DFT results

Calculations on Zn2Cs2AsP in C2/m with HSE06 hybrid DFT yield a calculated Eg of 1.17 eV.